| Formula | Case | Functional | Remark | Harmonic wavenumber [cm-1] |
|---|---|---|---|---|
| SiO$_{2}$ (amorphous, surface OH: 4.1 nm⁻²) | band of the twist of CH2 bonded to two C (one mode per cell) at the reacting site after the step O-H* + Si(nPr)Cl3 → O-Si(nPr)Cl2* + HCl, simulation cell of 1.5 nm² | rev-vdW-DF2 | such values missed their lab check in r2SCAN+rVV10; one small patch, and a learned potential made the glass; the product may have lower forms | 1285 |